Simulation summary

[HSE] perovskite NO2SrTa: minimum vertical separation between the two lowest conduction bands near the CBM (HSE06, up to 5 eV) = 0.02 eV
[HSE] LaO9Sb3 (No. 63): minimum vertical separation between the two lowest conduction bands near the CBM (HSE06, up to 5 eV) = 1.14 eV
[HSE] AsBePSi (No. 9), carriers: electrons: minimum vertical separation between the two lowest conduction bands near the CBM (HSE06, up to 5 eV) = 0.00 eV
[HSE] half-Heusler NiSbSc, carriers: electrons: minimum vertical separation between the two lowest conduction bands near the CBM (HSE06, up to 5 eV) = 1.78 eV
[HSE] Nd4O9Sr3 (No. 9) (remark: without spin-orbit coupling): minimum vertical separation between the two lowest conduction bands near the CBM (HSE06, up to 5 eV) = 0.04 eV
[HSE] BaBr2O6 (No. 15): minimum vertical separation between the two lowest conduction bands near the CBM (HSE06, up to 5 eV) = 0.30 eV
[HSE] β-Mo2O8Zr: minimum vertical separation between the two lowest conduction bands near the CBM (HSE06, up to 5 eV) = 0.27 eV
[HSE] N7Si4SrY (No. 186): minimum vertical separation between the two lowest conduction bands near the CBM (HSE06, up to 5 eV) = 0.10 eV
[HSE] MgO5Sn2 (No. 63): minimum vertical separation between the two lowest conduction bands near the CBM (HSE06, up to 5 eV) = 2.04 eV
[HSE] In3O7Ta (No. 2): minimum vertical separation between the two lowest conduction bands near the CBM (HSE06, up to 5 eV) = 2.00 eV
[HSE] Mg3MoN4 (No. 31): minimum vertical separation between the two lowest conduction bands near the CBM (HSE06, up to 5 eV) = 0.01 eV
[HSE] Ba2N2Zn (No. 139): minimum vertical separation between the two lowest conduction bands near the CBM (HSE06, up to 5 eV) = 1.33 eV
[HSE] Ba3Lu4O9 (R3): minimum vertical separation between the two lowest conduction bands near the CBM (HSE06, up to 5 eV) = 0.79 eV
[HSE] zircon-type ScAsO4 (I41/amd): minimum vertical separation between the two lowest conduction bands near the CBM (HSE06, up to 5 eV) = 1.06 eV
[HSE] Bi6MoO12 (No. 148): minimum vertical separation between the two lowest conduction bands near the CBM (HSE06, up to 5 eV) = 0.28 eV
[HSE] Ruddlesden-Popper Ba2SnO4 (I4/mmm): minimum vertical separation between the two lowest conduction bands near the CBM (HSE06, up to 5 eV) = 1.28 eV